{"compound": "Cs4RuO4", "space_group": "I4/m", "system": "(001) surface, 5.9 Å film", "method": "HSE", "remark": "not the ground state", "average nearest-neighbor distance [Å]": 2.235, "distance between the top and bottom atomic planes of the slab [Å]": 3.358, "separation of the closest pair of atoms [Å]": 1.880}
{"compound": "intermetallic NbPd₇", "space_group": "I4/mmm", "system": "(100) slab, 7.8-Å-thick slab", "method": "r²SCAN", "average nearest-neighbor distance [Å]": 2.659, "distance between the top and bottom atomic planes of the slab [Å]": 6.138, "separation of the closest pair of atoms [Å]": 2.572}
{"compound": "Cs2UO4", "space_group": "I4/mmm", "system": "(100) surface, 8.7 Å film", "method": "HSE", "average nearest-neighbor distance [Å]": 2.308, "distance between the top and bottom atomic planes of the slab [Å]": 6.851, "separation of the closest pair of atoms [Å]": 1.847}
{"compound": "AcCuF₆ (actinium copper fluoride)", "space_group": "R-3m", "system": "(11-20) slab, 10.7-Å-thick slab", "method": "HSE", "average nearest-neighbor distance [Å]": 1.979, "distance between the top and bottom atomic planes of the slab [Å]": 9.735, "separation of the closest pair of atoms [Å]": 1.874}